{"compound": "NiPd6Ga2", "space_group": "Fmmm", "method": "r²SCAN", "density ρ [g/cm^3]": 10.86, "ΔE vs. competing phases [meV/atom]": 26, "E_coh per atom [eV per atom]": 4.31, "density of states at the Fermi level [per eV per atom]": 0.40}
{"compound": "MgTi4N2", "space_group": "Cmcm", "method": "r²SCAN", "density ρ [g/cm^3]": 4.44, "ΔE vs. competing phases [meV/atom]": 225, "E_coh per atom [eV per atom]": 5.31, "density of states at the Fermi level [per eV per atom]": 0.39}
{"compound": "Ca3Ge2As4", "space_group": "P21/c", "method": "r2SCAN+rVV10", "density ρ [g/cm^3]": 4.30, "ΔE vs. competing phases [meV/atom]": -46, "E_coh per atom [eV per atom]": 3.94}
{"compound": "Mn8Ge", "space_group": "Fmmm", "method": "r2SCAN+rVV10", "density ρ [g/cm^3]": 6.83, "ΔE vs. competing phases [meV/atom]": 28, "E_coh per atom [eV per atom]": 3.58, "density of states at the Fermi level [per eV per atom]": 0.67}
{"compound": "BaNbS3", "space_group": "P63/mmc", "method": "r²SCAN", "density ρ [g/cm^3]": 4.57, "ΔE vs. competing phases [meV/atom]": 18, "E_coh per atom [eV per atom]": 5.21, "density of states at the Fermi level [per eV per atom]": 0.27}
{"compound": "Sc2Mg2Co", "space_group": "I4/mmm", "method": "r2SCAN+rVV10", "density ρ [g/cm^3]": 3.28, "ΔE vs. competing phases [meV/atom]": -9, "E_coh per atom [eV per atom]": 3.60, "density of states at the Fermi level [per eV per atom]": 0.28}
{"compound": "tetragonal BaO2", "space_group": "I4/mmm", "measured": "density = 5.43 g/cm³ (tetragonal)", "method": "r²SCAN", "density ρ [g/cm^3]": 5.64, "ΔE vs. competing phases [meV/atom]": -191, "E_coh per atom [eV per atom]": 4.64}
{"compound": "AgZnGaS3", "space_group": "Cm", "method": "r²SCAN", "density ρ [g/cm^3]": 4.50, "ΔE vs. competing phases [meV/atom]": 22, "E_coh per atom [eV per atom]": 3.40}
{"compound": "Ba3Rh3Tl", "space_group": "Cmcm", "method": "r²SCAN", "density ρ [g/cm^3]": 7.94, "ΔE vs. competing phases [meV/atom]": 15, "E_coh per atom [eV per atom]": 3.79, "density of states at the Fermi level [per eV per atom]": 0.57}
{"compound": "Mn5O8", "space_group": "C2/m", "measured": "density = 4.85 g/cm³ (monoclinic, 293 K)", "method": "r²SCAN", "density ρ [g/cm^3]": 4.99, "ΔE vs. competing phases [meV/atom]": -13}
{"compound": "CaMn2P2", "space_group": "P-3m1", "method": "r²SCAN", "density ρ [g/cm^3]": 3.63, "ΔE vs. competing phases [meV/atom]": -145, "E_coh per atom [eV per atom]": 4.06}
{"compound": "Ca3Ni2Sn7", "space_group": "Cmmm", "method": "r2SCAN+rVV10", "density ρ [g/cm^3]": 6.22, "ΔE vs. competing phases [meV/atom]": 25, "E_coh per atom [eV per atom]": 3.87, "density of states at the Fermi level [per eV per atom]": 0.47}
{"compound": "NaZnGa", "space_group": "Imm2", "method": "r²SCAN", "density ρ [g/cm^3]": 4.41, "ΔE vs. competing phases [meV/atom]": 36, "E_coh per atom [eV per atom]": 1.92, "density of states at the Fermi level [per eV per atom]": 0.27}
{"compound": "D03 FeCo3", "method": "r²SCAN", "density ρ [g/cm^3]": 8.65, "ΔE vs. competing phases [meV/atom]": 29, "E_coh per atom [eV per atom]": 4.77, "density of states at the Fermi level [per eV per atom]": 0.89}
{"compound": "Ge2MoO5", "space_group": "P2_1/c", "method": "r2SCAN+rVV10", "density ρ [g/cm^3]": 4.24, "ΔE vs. competing phases [meV/atom]": 220, "E_coh per atom [eV per atom]": 5.20}
{"compound": "YZrPt6", "space_group": "P4/mmm", "method": "r²SCAN", "density ρ [g/cm^3]": 16.78, "ΔE vs. competing phases [meV/atom]": -5, "E_coh per atom [eV per atom]": 6.58, "density of states at the Fermi level [per eV per atom]": 0.40}
{"compound": "BaCuVO3(PO4)", "space_group": "Pnma", "method": "r2SCAN+U", "density ρ [g/cm^3]": 4.44, "ΔE vs. competing phases [meV/atom]": 24}
{"compound": "hcp Tm", "space_group": "P6_3/mmc", "measured": "density = 9.33 g/cm³ (298 K, X-ray density)", "method": "r2SCAN+rVV10", "density ρ [g/cm^3]": 9.27, "density of states at the Fermi level [per eV per atom]": 0.85}
{"compound": "NpSb", "space_group": "P4/mmm", "method": "r²SCAN", "density ρ [g/cm^3]": 10.62, "ΔE vs. competing phases [meV/atom]": 193, "E_coh per atom [eV per atom]": 4.24, "density of states at the Fermi level [per eV per atom]": 0.69}
{"compound": "Sr2PdGa", "space_group": "R3m", "method": "rev-vdW-DF2", "density ρ [g/cm^3]": 4.40, "ΔE vs. competing phases [meV/atom]": 35, "density of states at the Fermi level [per eV per atom]": 0.89}
{"compound": "cubic SrMnO3", "method": "r2SCAN+U", "density ρ [g/cm^3]": 5.78, "ΔE vs. competing phases [meV/atom]": 40}
{"compound": "Sr2Au6Ge3", "space_group": "R-3c", "method": "r²SCAN", "density ρ [g/cm^3]": 11.24, "ΔE vs. competing phases [meV/atom]": 71, "E_coh per atom [eV per atom]": 3.67, "density of states at the Fermi level [per eV per atom]": 0.34}
{"compound": "MgHgSn2As4", "space_group": "I-4", "method": "r²SCAN", "density ρ [g/cm^3]": 5.64, "ΔE vs. competing phases [meV/atom]": -2, "E_coh per atom [eV per atom]": 2.73}
{"compound": "Hf2NbSn", "space_group": "Cmcm", "method": "r²SCAN", "density ρ [g/cm^3]": 11.53, "ΔE vs. competing phases [meV/atom]": -9, "E_coh per atom [eV per atom]": 5.92, "density of states at the Fermi level [per eV per atom]": 0.77}
{"compound": "CsPdSn", "space_group": "Pnma", "method": "r2SCAN+rVV10", "density ρ [g/cm^3]": 6.03, "ΔE vs. competing phases [meV/atom]": -7, "E_coh per atom [eV per atom]": 3.34, "density of states at the Fermi level [per eV per atom]": 0.20}
{"compound": "Cu2InGaSeS3", "space_group": "P1", "method": "r²SCAN", "density ρ [g/cm^3]": 4.90, "ΔE vs. competing phases [meV/atom]": 14, "E_coh per atom [eV per atom]": 3.69}
{"compound": "Cs2Re2S5", "space_group": "R-3c", "method": "r2SCAN+rVV10", "density ρ [g/cm^3]": 5.14, "ΔE vs. competing phases [meV/atom]": 16, "E_coh per atom [eV per atom]": 4.61}
{"compound": "CuGaSiSe4", "space_group": "I-4", "measured": "CuGaSiSe4 (tetragonal): density = 4.71 g/cm³ (calculated from X-ray cell)", "method": "r²SCAN", "density ρ [g/cm^3]": 4.86, "ΔE vs. competing phases [meV/atom]": 8, "E_coh per atom [eV per atom]": 3.62}
{"compound": "Pd7InAs2", "space_group": "I4/mmm", "method": "r²SCAN", "density ρ [g/cm^3]": 10.22, "ΔE vs. competing phases [meV/atom]": 25, "E_coh per atom [eV per atom]": 4.14, "density of states at the Fermi level [per eV per atom]": 0.38}
{"compound": "Cu2SiSe3", "space_group": "Cc", "measured": "density = 5.15 g/cm³ (β, monoclinic)", "method": "r2SCAN+rVV10", "density ρ [g/cm^3]": 5.32, "ΔE vs. competing phases [meV/atom]": 17, "E_coh per atom [eV per atom]": 3.88}
{"compound": "SnO2", "space_group": "Fdd2", "measured": "SnO2 (cassiterite, P42/mnm): density = 7 g/cm³ (synthetic); SnO2 (tetragonal, P42/mnm): cohesive energy = 1370 kJ/mol (atomization energy at 0 K)", "method": "r2SCAN+rVV10", "density ρ [g/cm^3]": 4.22, "ΔE vs. competing phases [meV/atom]": 594, "E_coh per atom [eV per atom]": 4.41}
{"compound": "zinc-blende InP", "space_group": "F-43m", "measured": "density = 4.81 g/cm³ (cubic, 300 K), cohesive energy = 3.36 eV per atom (atomisation enthalpy)", "method": "r2SCAN+rVV10", "density ρ [g/cm^3]": 4.75, "ΔE vs. competing phases [meV/atom]": -251, "E_coh per atom [eV per atom]": 3.45}